Formula	Space group	System	Method	Lowest zone-center optical phonon frequency (negative if imaginary) [cm-1]
NbS2IBr	P-1	in the NbSe2IBr lattice	r2SCAN+D3(BJ)	58.24
Mg4LaCa	Imm2	in the CaLaIn4 lattice	HSE06 hybrid DFT	64.48
CaFe2Si2	I4/mmm	-1% uniaxial strain along [100]	DFT (PBEsol)	190.5
LaHgBiO	P4/nmm	-	DFT-LDA	36.25